Simulation summary

According to r2SCAN with half a core hole, an O atom (neighbours In at 2.07 Å (which has 5 O), In at 2.13 Å (5 O), In at 2.16 Å (6 O)) in amorphous InGaZnO_x (In/Ga/Zn molar ratio 4/2/3) (1 eV broadening applied, energies calibrated with the experimental ZnO peak, for defect-free quenched realization 3 after reorganising to a lower-energy structure) (remark: not checked against measurements; a learned potential made the glass) has a σ$_{peak}$ (O K-edge absorption, 1st of 3 peaks) of 1.30 Mb, an O K-edge XANES peak height (absolute cross section, 2nd of 3 peaks) of 0.71 Mb and an O K-edge XANES peak cross-section (peak 3 of 3) of 0.48 Mb.